Computed values

crystal  space group  system  functional  remark  result
low-density a-InGaZnO4 (ρ = 4.75 g/cm³)  -  O atom (bonded to 1 In, 1 Ga and 1 Zn; 3.62 Å from the defect) at an O vacancy holding one H (charge +1; as H on metal; the missing O was bonded to 3 In; nearest metals In at 2.2 Å, In at 2.2 Å, In at 3.0 Å, Zn at 3.2 Å and In at 3.7 Å)  LAK on r²SCAN geometries  such values missed their lab check; a learned potential made the glass  ¹⁷O C_Q 4.54 MHz
hydroxylated monoclinic HfO2(-111) with 2.3×10¹⁴ cm⁻² terminal and 2.3×10¹⁴ cm⁻² bridging OH groups  -  reaction OH* + CF3COOH → O2CCF3* + H2O (surface group's replacement), 1.31 nm² cell  r²SCAN+rVV10  -  ZPE correction to the reaction energy, separated reactants → separated products -0.08 eV
bare ruthenium(0001)  -  reaction Hf(MeCp)2Me(OMe) → C14H19HfO* + H* (by C-H scission; Hf(MeCp)2Me(OMe) = methoxo(methyl)bis(methylcyclopentadienyl)hafnium) at a full inhibitor layer of butanal (bound by butanal → C4H7O* + ½ H2; 3.8 per nm²), 1.57 nm² cell, gas at 10 Pa  transition-state theory on optB88-vdW//r²SCAN+rVV10  not checked against measurements; a product has no bond to the surface, and might desorb; assumes that the H is carried off; the inhibitors move aside, over an unknown barrier; with estimated vibrations  log10 of the net turnover frequency in s⁻¹ at 150 °C, neglecting competing reactions -11.6; log10 of the net turnover frequency in s⁻¹ at 250 °C, neglecting competing reactions -10.3; log10 of the net turnover frequency in s⁻¹ at 350 °C, neglecting competing reactions -9.3
PbSnO3 in the ilmenite (FeTiO3-type) structure  -  stress-free, space group R-3  HSE06 on r²SCAN+rVV10 geometries  not checked against measurements; the ilmenite-type cell's phonons weren't tested  calculated energy gap 4.03 eV
the gas-phase dissociation SiF(OMe)⁺ → SiF⁺ + OCH3  -  -  ωB97M-V//ωB97X-D3(BJ)  not checked against measurements  dissociation energy at 0 K 2.60 eV
oxygen interstitial (O_i) in a-In-Ga-Zn-O with In:Ga:Zn = 3:2:1  -  -  HSE06 hybrid DFT  a learned potential made the glass; not checked against measurements, and a related check on crystals missed  SD of the (0/-2) CTL over sites 0.16 eV; site-to-site spread (1σ) in the (0/-2) defect level position above Ev 0.18 eV
amorphous In-Ga-Zn oxide (In:Ga:Zn = 5:1:3)  -  Zn atom (bonded to 3 O; to 4 O without the defect; 2.38 Å from the defect) at an O vacancy (charge +2; the missing O was bonded to 1 Ga and 2 Zn; nearest metals Zn at 2.4 Å, Ga at 2.5 Å, Zn at 2.7 Å, Zn at 3.0 Å and Zn at 3.4 Å)  LAK on r²SCAN geometries  such values missed their lab check; a learned potential made the glass; includes a lasting rearrangement of the glass  zinc-67 quadrupolar coupling C_Q 57.6 MHz
AlI3 on hydroxylated α-Al2O3(0001) with 15.3 bridging OH per nm²  -  coverage 0.73 per nm², intact  r²SCAN+rVV10  -  shortest bond from adsorbate Al to surface O 1.97 angstrom; shortest O-H···I hydrogen bond length, from surface H to acceptor I 2.35 angstrom; largest Δd(Al-I) on adsorption 0.334 angstrom
tetragonal (P4mm) BaTiO3(001) sandwiched between short-circuited Pt(001) electrodes  -  17 cation planes thick, ending in TiO2, fcc Pt strained to fit the film, abrupt single-domain model  TASK on r²SCAN+rVV10 geometries  the same calculation in HSE06 missed its lab check; carriers spilled into the film in r2SCAN+rVV10, so barriers and fields reflect a pinned band edge, not the interface  electron Schottky barrier height with polarization pointing away from the interface 0.44 eV; n-type SBH (polarization into the interface) -0.30 eV; hole SBH at the interface on the tail side of the polarization vector 2.17 eV; Schottky barrier for holes ΦBp (P toward the contact) 2.91 eV
amorphous SiO2 with an OH coverage of 4.1 nm⁻²  -  etch step (*O)SiF3 + H2O(g) → *OH + SiF3(OH)(g) (H2O breaking the last Si-O back bond; once the site has reacted with 1 HF), at a site where one Si atom starts bonded to F at 1.56, F at 1.57, F at 1.57, O at 1.59 Å, 1.45 nm² cell  r²SCAN+rVV10  one patch of a glass that a learned potential made; one site of one small amorphous model; the surface is metastable, as it has a lower form  O-H distance of the newly formed bond in the product 0.96 angstrom
C-type Y2O3  -  pair made of a N atom occupying an O lattice site and an O vacancy, in the lowest form on its migration path  HSE06 hybrid DFT  a rival form or path lies close; not checked against measurements  lowest principal value of the defect elastic dipole, q = +1, Fermi energy at the valence-band maximum (expansion positive) -0.2 eV; intermediate principal component of the defect elastic dipole in charge state +1, Fermi energy at the valence-band maximum, positive for a defect that expands the host 5.6 eV; largest principal elastic dipole component, q = +1, Fermi level referenced to and set at the VBM (positive sign for lattice dilation) 6.6 eV
rock-salt YP  Fm-3m  r2SCAN structure  LAK + Boltzmann transport with a constant mean free path  not checked against measurements; its Fermi surface is small, so slight doping could change this greatly  transverse ordinary magnetoresistance Δρ/ρ0 (three-axis mean, B × mean free path = 100 T·nm) 4.8 %; transverse ordinary magnetoresistance Δρ/ρ0 (three-axis mean, B × mean free path = 1000 T·nm) 210 %; orbital Δρ∥/ρ0 averaged over three axes at Bℓ = 100 T·nm 0.44 %; orbital Δρ∥/ρ0 averaged over three axes at Bℓ = 1000 T·nm 2.3 %
amorphous InZnO_x (In/Zn = 1/1)  -  O atom (bonded to 2 In and 2 Zn at 2.01 to 2.19 Å), defect-free, quenched sample 1  HSE06 on r²SCAN geometries  such values missed their lab check; a learned potential made the glass  ¹⁷O C_Q 2.71 MHz
hexagonal Lu3Ni8Al intermetallic  P63/mmc, hexagonal  r2SCAN structure  PBEsol + Boltzmann transport with a constant mean free path  the same calculation in r2SCAN missed its lab check  weak-field ordinary Hall coefficient at 295 K with the magnetic field along the a axis -1.27 ×10⁻¹⁰ m³/C; weak-field ordinary Hall constant at 295 K for a c-axis field (positive if hole-like) 13.8 ×10⁻¹⁰ m³/C; directionally averaged low-field Hall coefficient R0 at T = 295 K 3.75 ×10⁻¹⁰ m³/C
amorphous Si3N4 surface with 4.3 NH2 nm⁻² and 4.3 NH nm⁻²  -  MoCl5 adsorbed on a full inhibitor layer of butylamine (bound by BuNH2 → C4H11N*; 1.7 per nm²), 1.16 nm² cell  transition-state theory on HSE06-D3(BJ)//r²SCAN+rVV10  not checked against measurements; its electronic state is in doubt; one patch of a glass that a learned potential made; the slab has a lower form; with estimated vibrations  Arrhenius Ea for molecular desorption at 400 °C 2.64 eV; log10 of the rate coefficient for molecular desorption in s⁻¹ at 250 °C -6.3; log10 of the rate coefficient for molecular desorption in s⁻¹ at 400 °C -0.7; log10 of the rate coefficient for molecular desorption in s⁻¹ at 550 °C 2.9
CuAl2  I4/mcm  (111) surface, outer planes as cut: Al/Al2/Al/Cu2 at depths of 0.0/0.6/1.2/1.4 Å, axes: 6.0 × 6.0 × 4.9 Å  optB88-vdW//rev-vdW-DF2  not checked against measurements  E_surf (at mid-range chemical potentials) 1.19 J/m²
cubic titanium nitride (TiN)  Fm-3m, cubic  in tension along [100], other stresses relaxed  r2SCAN meta-GGA  -  lateral strain normal to both the tensile axis and [010] at 1% elongation -0.2 %; lateral strain normal to both the tensile axis and [010] at 2.5% elongation -0.4 %; lateral strain normal to both the tensile axis and [010] at 5% elongation -0.8 %; lateral strain normal to both the tensile axis and [010] at 7.5% elongation -1.1 %
gas-phase dissociation MgHEt → MgEt + H  -  -  PBE0-D3(BJ)//ωB97X-D3(BJ)  not checked against measurements  dissociation energy at 0 K 2.72 eV
reaction Rh(CH2CHCH2)3* + H* → Rh(CH2CHCH2)2* + CH3CHCH2* on the Rh(111) surface  -  -  harmonic transition-state theory on r²SCAN+rVV10//rev-vdW-DF2  the same calculation in rev-vdW-DF2 missed its lab check on barriers; only an estimate, as no saddle converged; the slab's lower magnetic state isn't used  log10 of the forward rate coefficient in s⁻¹ per surface site at 200 °C, for unit coverages of the reactants 7.6; log10 of the forward rate coefficient in s⁻¹ per surface site at 300 °C, for unit coverages of the reactants 8.4; log10 of the forward rate coefficient in s⁻¹ per surface site at 400 °C, for unit coverages of the reactants 9.1; log₁₀(k_−1/s⁻¹), reverse step, per site with θ = 1 for each reacting adsorbate, T = 300 °C -12.1
CHC(CF3)O* dissociation to CHC(CF2)O* + F* at the (111) surface of copper  -  -  rev-vdW-DF2  not checked against measurements  energy change of the surface reaction, each species adsorbed on its own 0.81 eV
Pca2₁ HfO2 with 12.5% Lu on cation sites, compensated by vacancies on 3.12% of O sites  -  stress-free, one quasi-random Hf28Lu4O62 cell, uniform polarization reversal with the polar and spacer layers swapping roles  r²SCAN+rVV10  this method missed its lab check; real films switch at far lower fields  intrinsic coercive field from the maximum slope of the switching path, forward 9.3 MV/cm; intrinsic Ec from the steepest slope of the path (backward) 5.2 MV/cm
the gas-phase reaction Si(tBu)(NMe2)3 → Si(NMe2)3 + tBu  -  -  PBE0-D3(BJ)  -  Si-C bond length to the leaving ligand in the reactant 1.918 angstrom; overall Wiberg-Mayer bond order between the leaving ligand and the rest of the complex 0.77; relaxed force constant of the breaking bond 239 N/m; Q_Bader(L), L = leaving ligand, reactant geometry -0.70 e; non-ZPE-corrected dissociation energy to fragments in their unrelaxed geometries 374 kJ mol⁻¹
gas-phase reaction WOCl4 + SiH4 → W(O)HCl3 + SiH3Cl  -  -  CCSD(T)//PBE0-D3(BJ)  not checked against measurements  298 K reaction enthalpy -8.9 kJ mol⁻¹
amorphous In-Ga-Zn oxide (In:Ga:Zn = 1:1:2)  -  Ga atom (neighbours O at 1.83, 1.85 and 1.86 Å; H at 1.63 Å; nearest metal Ga at 3.02 Å; 1.63 Å from the defect) at an O vacancy holding two H (charge +1; as two H on metals; the missing O was bonded to 1 Ga and 2 Zn; nearest metals Ga at 1.9 Å, Zn at 2.0 Å, Zn at 2.2 Å, Zn at 3.2 Å and Ga at 3.3 Å)  r2SCAN meta-GGA  a learned potential made the glass; the structure isn't a minimum in HSE06; this method's Ga and In couplings were 30 to 70% too small in two measured radicals; the isotropic part lacks core polarization; this form is never the stable one in HSE06  isotropic hyperfine parameter for ⁶⁹Ga 28.9 MHz; gallium-69 principal hyperfine value of least magnitude 24.0 MHz; intermediate-magnitude ⁶⁹Ga A-tensor principal component 24.5 MHz; largest-magnitude principal value of the ⁶⁹Ga hyperfine tensor 38.3 MHz
iridium (111) surface with adsorbed SiCl  -  1.03 nm² cell  optB88-vdW//rev-vdW-DF2  -  mean energy of formation per adspecies at a surface density of 1.0 nm⁻², relative to SiH4(g), HCl(g) and H2(g) -2.97 eV; mean energy of formation per adspecies at a surface density of 1.9 nm⁻², relative to SiH4(g), HCl(g) and H2(g) -2.95 eV; mean energy of formation per adspecies at a surface density of 2.9 nm⁻², relative to SiH4(g), HCl(g) and H2(g) -2.93 eV; mean energy of formation per adspecies at a surface density of 3.9 nm⁻², relative to SiH4(g), HCl(g) and H2(g) -2.90 eV; mean energy of formation per adspecies at a surface density of 4.8 nm⁻², relative to SiH4(g), HCl(g) and H2(g) -2.88 eV; mean energy of formation per adspecies at a surface density of 6.8 nm⁻², relative to SiH4(g), HCl(g) and H2(g) -2.81 eV
F on O's site in amorphous Ga-Zn oxide (Ga:Zn = 2:1)  -  at an O site originally bonded to Ga at 1.84 Å, Ga at 1.86 Å, Ga at 1.87 Å  DD-PBE0  a learned potential made the glass; not checked against measurements; one site in one model  V_O filling energy per ½F2 (charge 0 vacant, +1 occupied, εF at the CBM, negative if energy is released) -3.30 eV; V_O filling energy per ½F2 (charge +2 vacant, +1 occupied, εF at the CBM, negative if energy is released) -6.15 eV
atomic F adsorbed on Si0.5Ge0.5(100), with OH on each dimer's Si and H on its Ge, on alternate sides of the row  -  coverage 0.82 per nm²  rev-vdW-DF2//r²SCAN+rVV10  not checked against measurements; one random arrangement of the alloy; a bond of the surface opens  E_ads (negative for stable adsorption) -4.37 eV; E(adsorbate/surface) − E(surface) − ½E(F2) -3.19 eV
amorphous GaZnO_x (Ga/Zn = 1/1)  -  O atom (bonded to 2 Ga and 2 Zn; 3.12 Å from the defect) at an O vacancy holding one H (charge -1; as H on metal; the missing O was bonded to 2 Ga and 2 Zn; nearest metals Ga at 1.3 Å, Zn at 1.8 Å, Zn at 2.1 Å, Zn at 3.2 Å and Zn at 3.4 Å)  LAK on r²SCAN geometries  such values missed their lab check; a learned potential made the glass; metals trap two of the electrons, and in HSE06 such forms are almost never as stable as charge +1  ¹⁷O C_Q -1.83 MHz
HCl attack on a WO2(OH)-OWO2OH cluster representing WO3 with W–O bond rupture in aqueous medium  -  3 further explicit waters, etchant at 1 mol/L, its parts already together, a path on which the metal first binds the new group  PBE0-D3(BJ)/SMD//B3LYP-D4  this method missed its lab check; rough, as its top isn't a saddle; the metal has fewer neighbors than in many solids, so may react far more easily than its film; the metal may hold too few waters; ωB97M-V's barriers on metals are below measured ones; forms with a further bridge, which can be much lower, were left out  Δ‡G at 25 °C (greatest increase from the reactants or any preceding local minimum) 43.2 kJ mol⁻¹; decadic logarithm of the Eyring–Polanyi rate per bond in s⁻¹ at 25 °C with the pre-formed etchant complex at 1 mol dm⁻³ 5.2
initially unpassivated, dimerized silicon (100) in the buckled p(2×2) structure, after taking up 1.7 HF per nm² by adsorption  -  1.18 nm² cell  r²SCAN+rVV10  -  initial mean Bader charge of surface Si later bonded to 1 added F 0.32 e; mean QTAIM (Bader) atomic charge of surface Si in the modified surface, 1 added F attached 0.85 e; avg. Si-Si back bond length, surface before modification, intact bonds, surface Si with 1 added F 2.369 angstrom; mean bond distance from surface Si carrying 1 added F to its back-bonded Si neighbors, intact bonds, after modification 2.375 angstrom
Pca2₁ HfO2 with 3.12% Ca on cation sites, compensated by vacancies on 1.56% of O sites  -  (111) film at -1% biaxial strain, one quasi-random Hf31CaO63 cell, uniform polarization reversal with oxygen crossing the cation planes, through Pbcm  r²SCAN+rVV10  -  transition-state volume per cation 32.33 Å³; calculated energy gap (at the transition state) 3.79 eV
H-terminated GaN(0001) apart from the reaction site  -  reaction CH3* + H* → CH4(g) (recombinative desorption) at two neighbouring top atoms (In-CH3 and Ga-H), H on three top atoms in four, 1.05 nm² cell  r²SCAN+rVV10  -  d(C–H) at the TS (bond formed) 1.34 angstrom; d(In–C) at the TS (bond cleaved) 2.39 angstrom; d(Ga–H) at the TS (bond cleaved) 2.01 angstrom; lower bound on the magnitude of the imaginary frequency at the transition state 1078 1/cm